Calculated properties

Task: estimate the r2SCAN+rVV10 result for CsCu₂IBrCl in No. 11.
Answer: elastic constant (C44) 15.5 GPa, elastic constant (C55) 7.8 GPa, elastic constant (C66) 12.2 GPa, elastic constant (C15) 2.3 GPa, elastic constant (C25) 2.6 GPa and elastic constant (C35) 3.9 GPa

Task: estimate the r2SCAN+rVV10 result for Bi₃InSe₆ in No. 36.
Answer: bulk modulus 48 GPa

Q: What does r²SCAN give for Ti₂Ir₆B in No. 123?
A: The states at the Fermi level is 0.33 per eV per atom.

Task: estimate the r²SCAN result for Y₄Cu₃Au in No. 25.
Answer: plasma frequency 3.47 eV, rms Fermi velocity 3.57 ×10⁵ m/s, resistivity times mean free path 15.7 ×10⁻¹⁶ Ω m², lowest plasma frequency 2.88 eV, highest plasma frequency 3.93 eV and resistivity times mean free path along best axis 12.5 ×10⁻¹⁶ Ω m²

Task: estimate the r²SCAN result for PaSc₂Fe₂ in No. 71.
Answer: reflectance (450 nm) 56 %, reflectance (550 nm) 59 %, reflectance (633 nm) 60 % and reflectance (650 nm) 60 %

Task: estimate the r²SCAN result for CaNiAl₃ in No. 62.
Answer: shear modulus 52.4 GPa, Young's modulus 129 GPa, Poisson ratio 0.23, density 3.35 g/cm³, hydrostatic bulk modulus 80.4 GPa and universal anisotropy index 0.34

Task: estimate the r²SCAN result for Mg₂RhPd in No. 123.
Answer: reflectance (450 nm) 53 %, reflectance (550 nm) 61 %, reflectance (633 nm) 63 % and reflectance (650 nm) 63 %

Task: estimate the r²SCAN result for Gd2CuSi3 in Fmmm.
Answer: field gradient Vzz (Cu) 0.40 ×10²¹ V/m², field gradient's asymmetry (Cu) 0.10, quadrupole coupling size (Cu) 2.12 MHz and highest NQR line (Cu) 1.06 MHz

Task: estimate the r2SCAN+rVV10 result for Sr₄Bi₂N in No. 139.
Answer: elastic constant (C11) 74.3 GPa, elastic constant (C12) 21.5 GPa, elastic constant (C13) 24.2 GPa, elastic constant (C33) 76.1 GPa, elastic constant (C44) 14.3 GPa and elastic constant (C66) 29.2 GPa

Q: What does r2SCAN+rVV10 give for Bi2GeS4 in Pnma?
A: The bulk modulus is 26 GPa.

Task: estimate the r2SCAN+U result for Li₇Fe₅O₁₂ in No. 5.
Answer: largest spin moment within a sphere 3.96 μB

Task: estimate the r2SCAN+rVV10 result for Cs2CeCl6 in P-3m1.
Answer: mean Bader charge (Cs) 0.88 e, mean Bader charge (Ce) 2.20 e and mean Bader charge (Cl) -0.66 e

Task: estimate the r²SCAN result for KSr₃RhO₆ in No. 167.
Answer: mean electron mass 9.40 electron masses

Q: What does r²SCAN give for Sc₄MnRu₅ in No. 123?
A: The nearest neighbours (Mn–Ru) is 2.63 Å and the nearest neighbours (Sc–Ru) is 2.73 Å.

Task: estimate the r2SCAN+SOC result for C12H14N2O3S in P-1.
Answer: valence spin splitting 0.00 meV, valence spin splitting coefficient α 0.00 eV Å, conduction spin splitting 0.00 meV and conduction spin splitting coefficient α 0.00 eV Å

Q: What does r²SCAN give for Ac₂(CN₂)NI in No. 65?
A: The distance to the next valence band is 0.43 eV.

Task: estimate the r²SCAN result for BaAgGa2Ge in Imm2.
Answer: interband ε2 (3 eV) 16 and interband ε2 (5 eV) 6.4

Task: estimate the r²SCAN result for VNi₅ in No. 12.
Answer: shear modulus 100 GPa, Young's modulus 263 GPa, Poisson ratio 0.31, density 8.90 g/cm³, hydrostatic bulk modulus 233 GPa and universal anisotropy index 1.1

Q: What does r2SCAN+rVV10 give for SrSn₂GeBr₈ in No. 10?
A: The electrons per atom (filled shells, Sn 5s) is 2.0, the band centre from the valence band top (filled shells, Sn 5s) is -5.46 eV, the electrons per atom (filled shells, Sn 5p) is 1.4, the electrons per atom (filled shells, Ge 4s) is 1.9, the band centre from the valence band top (filled shells, Ge 4s) is -6.84 eV and the electrons per atom (filled shells, Ge 4p) is 1.6.

Q: What does r²SCAN give for Ba₂Zn₃Ga₅ in No. 72?
A: The electrons per atom (filled shells, Ba 5p) is 5.9, the band centre from the Fermi level (filled shells, Ba 5p) is -13.31 eV, the electrons per atom (filled shells, Zn 3d) is 10, the band centre from the Fermi level (filled shells, Zn 3d) is -7.34 eV, the electrons per atom (filled shells, Ga 4s) is 1.4 and the band centre from the Fermi level (filled shells, Ga 4s) is -5.98 eV.

Q: What does r²SCAN give for LaSc₃Cu₈ in No. 156?
A: The field gradient Vzz (La) is -3.60 ×10²¹ V/m², the field gradient's asymmetry (La) is 0.00, the quadrupole coupling size (La) is 17.9 MHz and the highest NQR line (La) is 3.84 MHz.

Q: What does r2SCAN+U give for KCu₂InF₈ in No. 97?
A: The electrons per atom (filled shells, K 3p) is 6.0, the band centre from the valence band top (filled shells, K 3p) is -9.09 eV, the electrons per atom (filled shells, Cu 3d) is 9.1, the band centre from the valence band top (filled shells, Cu 3d) is -2.22 eV, the electrons per atom (filled shells, In 5s) is 0.4 and the band centre from the valence band top (filled shells, In 5s) is -4.97 eV.

Q: What does r²SCAN give for Hf₃Ti₃GeSi₂ in No. 189?
A: The nearest neighbours (Ti–Ge) is 2.55 Å, the nearest neighbours (Ti–Si) is 2.66 Å and the nearest neighbours (Hf–Si) is 2.80 Å.

Q: What does r²SCAN give for NpPS in No. 8?
A: The mean Bader charge (Np) is 1.78 e, the mean Bader charge (P) is -0.57 e and the mean Bader charge (S) is -1.21 e.